a lone Ni atom adsorbed on Cu(100) with both in-plane lattice constants expanded by 1.5% was studied in transition-state theory on RPBE with r²SCAN+rVV10's prefactor (remark: not checked against measurements; the prefactor is assumed, and may be tenfold off), where its per-path rate constant for adatom exchange with a surface atom at 25 °C equals 6400 s⁻¹, its per-path rate constant for adatom exchange with a surface atom at 100 °C equals 370000 s⁻¹, its per-path rate constant for adatom exchange with a surface atom at 250 °C equals 3.7e+07 s⁻¹ and its per-path rate constant for adatom exchange with a surface atom at 400 °C equals 4.7e+08 s⁻¹.